DFT results

Compound & Space group & System & Functional & Result \\
\hline
sapphire (Al2O3) & - & substitutional lithium impurity at the aluminum site (Li_{Al}), charge state -2 & hybrid DFT (HSE06) & on-site force constant of Li along the softest direction 4.1 eV/Å²; on-site force constant of Li along the intermediate principal axis 6.7 eV/Å²; largest eigenvalue of the on-site force-constant matrix of Li 6.7 eV/Å² \\
ZnInGaO4 & R3m & substitutional lithium impurity at the zinc site (Li_{Zn}), ordered approximant, net defect charge -1 e & DFT (PBEsol) & isotropic on-site force constant of Li 3.9 eV/Å² \\
MgO & Fm-3m & interstitial Li, charge +1 & DFT (r2SCAN) & isotropic on-site force constant of Li 14.6 eV/Å² \\